Fe2Ni5Pd4 (C2/m, #12)
functional: optPBE-vdW
net magnetic moment: 0.92 μB/atom

Co2GeMn2Si (Pmn2_1, #31)
functional: GAM
net magnetic moment: 1.31 μB/atom

Al4Ni3Ti(1 0 0) surface (I4/mmm, #139), 7.7 Å thick
functional: HSE06
net magnetic moment: 0.29 μB/atom

RuIr2Co2, (0001) film, about 10 Å thick (on the ordered crystal's own axes), with Ag for the outermost Ir
functional: PBEsol+SOC
net magnetic moment: 0.48 μB/atom

RhCo4 (I4/mmm), (110) surface, 5.4 Å film
functional: r2SCAN
net magnetic moment: 1.80 μB/atom

antiperovskite Co3InN
functional: r2SCAN
net magnetic moment: 0.66 μB/atom

Fe2Pd3Ni (C2/m), (100) surface, 3.9 Å film
functional: HSE06
net magnetic moment: 1.44 μB/atom

Br6CuRu (C2/m, #12)
functional: rVV10
net magnetic moment: 0.13 μB/atom